First-principles data

La₂CrGa₆ (Fm3̄m), neutral La vacancy (V_La), 36-atom cell | DFT-PBEsol (remark: not the ground state) | mean outward displacement of first-shell atoms from the defect site: -0.236 Å | largest host-atom relaxation distance: 0.261 Å
TaMo6 (I4/mmm), (100) surface, 7.9 Å film | hybrid DFT (HSE06) | DOS near EF (about ±0.2 eV): 0.743 states/eV per atom
SrCa₂LaNi₈ (R3m) | DFT (r2SCAN) | ΔEf: -0.11 eV per atom
Zr2InN (P63/mmc), Cd substituting for In, 1 in 8 | DFT-PBEsol | DOS near EF (about ±0.4 eV): 0.398 states/eV per atom
NiAu₅In₄ (C2/m), (110) facet, 11.8 Å film | hybrid DFT (HSE06) (remark: doubtful: it includes the strain energy of another functional's geometry) | surface formation energy: 0.73 J/m²
CoFePtNi (P2/m) | DFT-PBEsol | DOS near EF (about ±0.4 eV): 0.953 states/eV per atom | DOS spin polarization near EF: -55.29 % | highest spin magnetic moment among all atomic sites: 2.796 Bohr magnetons
Sc₃HfPd₄ (R3̄m), (112̄0) facet, 6.9 Å film | hybrid DFT (HSE06) | calculated band-gap energy: 0.00 eV
SrCa5S6 (C2/m) | r2SCAN+D3(BJ)-ATM | average volume per atom: 23.5 A^3/atom
SrLa₂S₂F₄ (I4/mmm) | DFT-PBEsol | lowest optical phonon frequency at Γ (imaginary shown as negative): 72.32 cm⁻¹
Sr₂HfS₄ (Pbam), Te-on-S substitution (Te_S) (next to 2 Hf), 1 in 16 | AM05 (remark: doubtful: it includes the strain energy of another functional's geometry) | energy of substitution: 1.02 eV
CaYO₂Cl (C2/m), (010) facet, 3.9 Å film | hybrid DFT (HSE06) | surface formation energy: 0.71 J/m²
Ca₂BeN₂ (I4/mmm) | hybrid DFT (HSE06) | calculated largest gap near EF: 2.006 eV | calculated energy separation between the highest filled and lowest empty states: 2.006 eV
Ca₄InSb (P4/mmm) | DFT (r2SCAN) | unit-cell edge length a: 5.346 Å | c lattice constant: 7.521 Å
FrK₂AgAu₂Bi₂ (C2/m) | TPSS (remark: doubtful: it includes the strain energy of another functional's geometry) | ΔEf: -0.29 eV per atom
MnBiS₂Cl (Pnma), (010) facet, 7.7 Å film | DFT (r2SCAN) (remark: not the ground state) | IP: 5.41 eV
CdSnBi₂ (I4̄2d) | DFT-PBEsol | ΔEf: 0.11 eV per atom